Calculated properties

cubic RuSi (space group Pm-3m), In impurity, chemical-potential range limited by precipitation of the pure elements or by vacancies forming spontaneously, without other compounds as competing phases | optB86b-vdW on r²SCAN geometries (remark: the same calculation in r2SCAN missed its lab check) | equilibrium activation energy for diffusion by the Si vacancy mechanism, relative to its most stable site (Ru-rich limit): 1.98 eV | activation energy for Si-vacancy-mediated diffusion at equilibrium under Si-rich conditions, referenced to the most stable site: 2.58 eV
amorphous HfO2 with 6.7 OH per nm², band of the O-H stretch of hydrogen-bonded OH bonded to Hf (one mode per cell) at the reacting site before the step O-H* + HfCl4 → O-HfCl3* + HCl, 1.2 nm² cell | DFT-PBEsol (remark: not checked against measurements; one small patch, and a learned potential made the glass) | per-cell infrared absorption intensity for light polarized normal to the surface: 39 km/mol
rutile GeO2 (space group P42/mnm), Ru on Ge's site | DD-RSH-CAM (remark: less sure for a partly filled d or f shell; the host's gap may be too wide) | (+/0) level relative to the valence band maximum: 1.71 eV | (+/0) level's depth below the conduction band minimum: 3.48 eV | (0/−) level relative to the valence band maximum: 3.68 eV | (0/−) level's depth below the conduction band minimum: 1.52 eV
interstitial Mn in amorphous Si3N4, defect charge +3, E_F at mid-gap, mean over cells (lowest-energy site in each) | DFT (r2SCAN) (remark: not checked against measurements; a learned potential made the glass; charge or spin leaves the guest in some cells; the guest binds to a flaw of the glass in some cells; the glass settled further in some cells) | solution energy referenced to bulk Mn: 2.78 eV | formation energy with μ_Mn set to the energy of an isolated Mn atom: -0.44 eV
aqueous conversion of [Cu(C2H6O2)(H2O)2]⁺ (T-shaped, singlet, ligand bound by 1 alcohol OH, protonated at alcohol O and coordinated alcohol O) to [Cu(C2H6O2)(H2O)3]⁺ (tetrahedral, singlet, ligand bound by 1 alcohol OH, protonated at alcohol O and coordinated alcohol O), balanced by liquid water; ligand, in any protonation state: ethylene glycol | ωB97M-V/SMD//B3LYP-D4 with 12 explicit outer waters and a learned potential's vibrations (remark: not checked against measurements; unsure by about 10 kJ/mol) | Gibbs energy change under standard-state conditions at 25 °C: 2.0 kJ mol⁻¹
amorphous In-Zn oxide (In:Zn = 1:1), Zn atom (bonded to 4 O; 3.81 Å from the defect) at an O vacancy (charge +2; the missing O was bonded to 1 In and 3 Zn; nearest metals In at 1.9 Å, Zn at 2.2 Å, Zn at 2.6 Å, Zn at 3.0 Å and Zn at 3.3 Å) | DFT (r2SCAN) (remark: such values missed their lab check; a learned potential made the glass; includes a lasting rearrangement of the glass) | nuclear quadrupole coupling constant C_Q of ⁶⁷Zn: 37.2 MHz | quadrupole asymmetry parameter η: 0.21
the reaction WBr* → W* + Br* on Si-terminated tetragonal WSi2(112) precovered with 14.5 Si per nm², 1.24 nm² cell | rev-vdW-DF2 (remark: this method puts whole depositions too far uphill; the surface itself rearranges; the layer rearranges into a lower form than its reference; an adsorbed state may be short-lived; the search may have missed a lower arrangement of the layer) | energy change of the surface reaction, each species adsorbed on its own: -0.09 eV
O-vacancy defect near the interface of an amorphous HfO2 film on amorphous SiO2 (model #2), 2.6 Å into the amorphous HfO2 from interface 1, total charge 0, reaction: the O vacancy + H2 → 2 H on its cations | r²SCAN + transition-state theory with a kT/h prefactor (remark: one path at one site in one model; the products have a lower arrangement; not checked against measurements) | base-10 logarithm of the reverse rate constant (s⁻¹) including zero-point energy at 125 °C: -18.0 | base-10 logarithm of the reverse rate constant (s⁻¹) including zero-point energy at 400 °C: -5.1
monoclinic InGaZnO4 (space group P2/m), W–vacancy complex (W_In–Vac_Zn), row-type Ga/Zn arrangement, defect charge 0, spin state 1/2, In position with CN = 6 (O ligands, mean distance 2.19 Å), roughly C1-symmetric | DD-PBE0 on HSE06 geometries (remark: sensitive to the k-mesh) | sum of Ga atomic spin populations: 0.01 electrons | sum of In atomic spin populations: 0.04 electrons | sum of O atomic spin populations: 0.19 electrons | sum of W atomic spin populations: 0.76 electrons | sum of Zn atomic spin populations: 0.01 electrons
a free-standing (011) film of 8 cation layers cut from polar orthorhombic (Pca21) ZrO2, polar axis c, with 3 × (O added as a peroxide) on each face per 38 Å² cell | r²SCAN+rVV10 (remark: not checked against measurements) | eff. coordination no., cation layer 1 from the positive-polarization side: 6.6
trigonal Te (space group P3121), interstitial W, with the pure elements as reservoirs | hybrid DFT (HSE06) (remark: an unsure finite-size correction; a lower state may be missing; a hybrid suits this metal reservoir poorly; not checked against measurements) | favoured charge state with the Fermi energy at the middle of the band gap: 1 e
clean Mo(110) surface, C atom (in C6H6N; bonded to H and 2 C, and to Mo of the surface; C-C 1.43 to 1.46 Å, C-surface Mo 2.25 Å; one of 2 alike) of the adsorbed product of the step aniline → NHPh* + H* (aniline dissociates at a bond to H), adsorbed at an areal density of 0.89/nm² | PBEsol ΔSCF on r²SCAN+rVV10 geometries (remark: not checked against measurements; the product may have lower forms) | core-level C 1s binding-energy shift (relative to C bonded to H and 2 C in gaseous aniline, C-C 1.39 to 1.40 Å, after adding the adsorbate-free surface's work function): -1.16 eV